Simulation summary

Mo-doped Σ7 (21-30)[0001] symmetric tilt grain boundary of hcp Ru, on a Ru site at a distance of 0.8 Å from the grain boundary plane, 1 solute atom per 0.61 nm² of boundary / r²SCAN (remark: this method missed its lab check) / segregation energy relative to a substitutional site in bulk Ru (negative = favorable segregation): -0.32 eV